DFT results

We ran r2SCAN on hydrogen at the Σ13 (510)[001] symmetric tilt boundary of face-centered cubic Cu (solute coverage of one atom per 0.98 nm²) (remark: not checked against measurements) and found that its surface segregation energy from an interstitial site in bulk Cu, solute at its most stable site on either fracture surface (negative if bound) is -0.71 eV.